H₃PO₄ attack on a Zr(OH)₃-OZr(OH)₃ cluster representing ZrO₂ with Zr–O bond rupture in aqueous medium, with 3 extra explicit water molecules and 1 M etchant, route where the new group first attaches to the metal | r2SCAN-D4/SMD//B3LYP-D4 (remark: this method missed its lab check; includes the metal's uptake of water; the metal may hold too few waters; forms with a further bridge, which can be much lower, were left out) | Gibbs free energy change from the separated reactants to the product complex at 25 °C: -106.9 kJ mol⁻¹
a-In-Ga-O (cation ratio In:Ga = 1:2), Ga atom (neighbours O at 1.87, 1.90, 1.98, 2.00 and 2.09 Å; nearest metal In at 3.08 Å; 2.7 Å from the defect) at interstitial H (charge +1; as a hydroxyl; nearest metals Ga at 2.3 Å, In at 2.4 Å, In at 2.6 Å, Ga at 2.7 Å and In at 2.9 Å) | HSE06 on r2SCAN geometries (remark: such values missed their lab check; a learned potential made the glass) | ⁷¹Ga quadrupolar coupling constant C_Q: 12.7 MHz | EFG asymmetry parameter η: 0.49